DFT results

DFT-r2SCAN predicts that wurtzite ZnO doped with 25% Mg on the cation sites, with the dopants aligned in continuous columns along the c axis (stress-free Zn36Mg12O48 supercell, coherent polarization reversal via the layered hexagonal structure) has a P_s along c (ΔP/2) of 82.9 μC/cm2.

r²SCAN+rVV10 gives w-GaN:Sc with Sc at 41.7% of cation sites (+1% biaxially strained (0001) film, disorder represented by a single Ga28Sc20N48 SQS, concerted polarization flip through the flat-layered hexagonal structure) a P_s along c (ΔP/2) of 105.1 μC/cm2, a mean anion displacement relative to the cations of 1.064 Å and a path-averaged dynamical charge of the anion of -3.09 e.